[RPBE] nickel (space group Fm-3m), migration of the hydrogen interstitial, FM order, highest TS for 3D diffusion, CN(H–Ni) = 3: shortest H-Ni interatomic distance = 1.57 angstrom, separation of the hydrogen atom from the closest ideal H-neighboring nickel lattice site = 1.45 angstrom, jump length λ of the hydrogen atom = 1.54 angstrom
[DFT-r2SCAN] H_i at the (101) twin boundary in NiSi (MnP structure), 0.99 at/nm² of solute (remark: a lower structure may exist): d_min(H-Ni) = 1.64 angstrom, d_min(H-Si) = 2.07 angstrom, Bader charge of the H solute = -0.23 e, increase in normal expansion over the pure, solute-free grain boundary = 0.03 angstrom